## MoFe7 (P-6m2, hexagonal)
GGA-PBEsol results
density: 9.549 g/cm³
mean distance to the nearest neighbour: 2.408 Å
lattice constant a: 4.979 Å
lattice constant c: 3.943 Å
mean distance from the Fe site to its 12 nearest neighbours: 2.462 Å

## VMoMnGe (F-43m, cubic)
r²SCAN results
remark: not the ground state; doubtful
density: 8.274 g/cm³
mean distance to the nearest neighbour: 2.615 Å
lattice constant a: 6.040 Å
mean distance from the Mo site to its 8 nearest neighbours: 2.615 Å

## Ti3Mo (Imma)
r²SCAN results
density: 6.020 g/cm³
mean distance to the nearest neighbour: 2.724 Å
lattice constant a: 6.487 Å
lattice constant b: 6.605 Å
lattice constant c: 6.168 Å
shortest distance from Mo to another atom: 2.700 Å

## LiAs3O8 (C2/m, monoclinic)
r²SCAN results
density: 4.321 g/cm³
mean distance to the nearest neighbour: 1.721 Å
lattice constant a: 7.901 Å
lattice constant b: 5.285 Å
lattice constant c: 6.635 Å
β of the conventional cell: 93.62 °

## Zr3VS2Se6 (P3m1, trigonal)
rev-vdW-DF2 results
density: 5.177 g/cm³
mean distance to the nearest neighbour: 2.607 Å
lattice constant a: 3.660 Å
lattice constant c: 23.85 Å
mean distance from the Zr site to its 6 nearest neighbours: 2.659 Å

## PbSnSe2 (P-1, triclinic)
r2SCAN+rVV10 results
density: 7.250 g/cm³
mean distance to the nearest neighbour: 2.771 Å
lattice constant a: 7.623 Å
lattice constant b: 7.721 Å
lattice constant c: 8.622 Å
mean distance from the Se site to its 5 nearest neighbours: 3.002 Å

## Tl3ClBr2 (P-3m1)
HSE results
density: 6.014 g/cm³
mean distance to the nearest neighbour: 3.323 Å
lattice constant a: 4.721 Å
lattice constant c: 11.56 Å
mean distance from the Tl site to its 6 nearest neighbours: 3.339 Å

## tungsten(VI) oxide (P6322, hexagonal)
r²SCAN results
density: 8.093 g/cm³
mean distance to the nearest neighbour: 1.914 Å
lattice constant a: 4.926 Å
lattice constant c: 4.527 Å
mean distance from the W site to its 6 nearest neighbours: 1.914 Å
observed: WO3 (P21/c): density 7.16 g/cm³ (crystalline, approximate)